Q: What does r2SCAN give for Sn4P3 (space group R-3m)?
A: The net moment is 0.00 μB per atom.

Task: estimate the r2SCAN result for orthorhombic SnTl$_3$Cs (space group Cmcm).
Answer: net moment 0.00 μB per atom

Q: What does r2SCAN give for Sr2MnSbO6 (space group I4/m)?
A: The net moment is 0.40 μB per atom.

Task: estimate the r²SCAN+rVV10 result for tetragonal In$_2$CuLiTe$_4$ (space group I$\bar{4}$).
Answer: net moment 0.00 μB per atom

Q: What does r2SCAN give for orthorhombic Ni$_3$Zr$_2$P$_3$ (space group Pnma)?
A: The net moment is 0.00 μB per atom.

Task: estimate the r²SCAN+rVV10 result for orthorhombic Al$_2$CuIr (space group Cmme).
Answer: net moment 0.00 μB per atom

Task: estimate the r2SCAN result for monoclinic Lu$_2$GeO$_5$ (space group C2/c).
Answer: net moment 0.00 μB per atom

Task: estimate the r²SCAN+rVV10 result for CsEuAsS3 (space group #14) (remark: the magnetic order is undecided).
Answer: net moment 1.17 μB per atom